formula; space group; system; theory; E_strain [meV/atom]; mean in-plane normal stress in the tension-positive convention [GPa]
pyrochlore AgTaO3; -; (110) biaxial strain, ε = +2.4%; GGA-PBE; 11.89; 5.354
In3PAsSb; Imm2, #44; (100) biaxial strain, ε = +1.5%; PET-MAD-S 1.6 (machine-learned potential); 4.110; 1.470
Hg3ZnCdSeTe4; Cm, #8; ε_biax = +2.4% in the (010) plane, all other strains zero; GGA-PBE; 9.588; 1.854
HfIr2NiSi4; Pm, #6; (010) biaxial strain, ε = -0.8%; PET-MAD-S 1.6 (machine-learned potential); 1.506; -2.004